Calculated properties

[DFT (r2SCAN)] hexagonal intermetallic ScCuIn(11-20) surface (P6₃/mmc, #194), 4.5-Å-thick slab: electron work function = 4.2 eV
[DFT (LDA)] Ag8Cu (P-31m), (0001) surface, 13.9 Å film: electron work function = 4.9 eV